First-principles data

Crystal & Case & Functional & Remark & Isotropic HFCC of ²⁹Si [MHz] & A$_{dip}$(²⁹Si) (A∥ = A$_{iso}$ + 2A_dip) [MHz] \\
\hline
Si & antimony–tellurium defect pair (Sb$_\text{Si}$–Te$_\text{Si}$), charge 0, spin 1/2, about C3v symmetry, nucleus: Si with 4 Si at 2.35 to 2.36 Å, 5.72 Å from the atom with the most spin, mean of 6 alike & r2SCAN on HSE06 geometries & the cell is far too small for this state; the isotropic part lacks core polarization & -20.6 & -0.35 \\
4H-SiC & aluminum–magnesium defect pair (Al$_\text{Si}$–Mg$_\text{Si}$), 4H polytype, charge -1, spin 1, on the hexagonal site of Si and the quasi-cubic site of Si, about Cs symmetry, nucleus: Si with 4 C at 1.82 to 1.90 Å, 1.82 Å from the atom with the most spin, mean of 2 alike & HSE06 & the isotropic part lacks core polarization & 14.7 & 0.30 \\